Calculated properties

Tl2CuCdF6 (I4/mmm); r2SCAN+U; electrons per atom (filled shells, Tl 6s) 1.9; band centre from the valence band top (filled shells, Tl 6s) -2.13 eV; electrons per atom (filled shells, Tl 6p) 0.5; band centre from the valence band top (filled shells, Tl 6p) -3.08 eV; electrons per atom (filled shells, Cu 3d) 9.1; band centre from the valence band top (filled shells, Cu 3d) -3.02 eV
V(SO4)F3 (Pbcn, #60); r2SCAN+rVV10; mean Bader charge (V) 2.51 e; mean Bader charge (S) 3.98 e; mean Bader charge (O) -1.22 e; mean Bader charge (F) -0.54 e